Computed values

Q: What does r2SCAN+rVV10 give for a surface Mo atom (bonded to 10 Mo, and to 2 C of the adsorbate; level with the adsorbate-free surface's top heavy atom; one of 3 alike) beside intact adsorbed benzaldehyde on bare Mo(110) (coverage 0.89 per nm²)?
A: The shortest Mo–Mo bond length is 2.68 Å, the longest Mo–Mo bond is 3.19 Å, the length of the shortest molybdenum–carbon bond to the adsorbate is 2.17 Å and the max. Mo-C bond length (substrate-adsorbate) is 2.35 Å.